Simulation summary

According to v2-sregTM, orthorhombic Sr<sub>2</sub>Cu<sub>3</sub>S<sub>4</sub>O (No. 44) has a density of states N(E) averaged over approximately E<sub>F</sub> ± 0.4 eV of 0.496 states/eV per atom.
According to DFT-HSE06, a tetragonal MgHfIr<sub>2</sub>(110) slab (No. 123) (d<sub>slab</sub> = 4.5 Å) has a computed band gap of 0.00 eV.
According to DFT-HSE06, a (110) film of CrRuIrGa (about 10 Å thick, with Mo for the outermost Cr) has a computed band gap of 0.00 eV.
At the DFT-r2SCAN level, Pb<sub>Ge</sub> (site 2 of 2) in trigonal Y<sub>2</sub>Ge (No. 157) (1 of 9 replaced) shows a density of states N(E) averaged over approximately E<sub>F</sub> ± 0.4 eV of 1.103 states/eV per atom.
At the DFT (LDA) level, a neutral N vacancy (site 3 of 4) in TaMo4CN4 (P3m1) (40-atom cell, from the pure elements) (remark: doubtful: it includes the strain energy of another functional's geometry) shows a formation energy E<sub>f</sub> of 2.06 eV.
At the DFT-PBEsol level, BeCdHgTe3 (Cm) shows a harmonic mean of the directional hole effective masses of 0.159 m0, a Voigt–Reuss–Hill shear modulus of 19.42 GPa, a Young's modulus (Voigt–Reuss–Hill average) of 51.15 GPa, a Voigt-Reuss-Hill Poisson ratio ν<sub>VRH</sub> of 0.317 and an isotropic aggregate V<sub>P</sub> of 3.315 km s⁻¹.
At the HSEsol level, tetragonal Ga<sub>4</sub>As<sub>2</sub>PBi (No. 111) shows an average volume per atom of 23.5 Å³ per atom.
At the DFT-HSE06 level, double perovskite Ca2FeMoO6(010) surface (film 5.5 angstroms in thickness) shows a conduction band minimum below the vacuum level of 2.60 eV.
At the r²SCAN+SOC level, a tetragonal Hf<sub>8</sub>Sn(110) slab (No. 139) (d<sub>slab</sub> = 13.4 Å) (remark: doubtful: it includes the strain energy of another functional's geometry) shows a surface energy γ of 2.12 J/m2.
At the DFT-r2SCAN level, tetragonal TiMnO<sub>4</sub> (No. 119) shows a magnetic moment of 0.50 μ_B/atom.
At the DFT-HSE06 level, V<sub>Ge</sub>[0] (site 4 of 4) in orthorhombic La<sub>2</sub>FeGe<sub>4</sub> (No. 38) (35-atom supercell, referenced to the pure elements) (remark: doubtful: it includes the strain energy of another functional's geometry) shows a formation energy E<sub>f</sub> of 1.23 eV.
At the DFT (LDA) level, a thin film exposing the (110) face of ZrTe (zirconium monotelluride) (slab thickness of about 10 Å) shows a density of states N(E) averaged over approximately E<sub>F</sub> ± 0.2 eV of 0.880 states/eV per atom.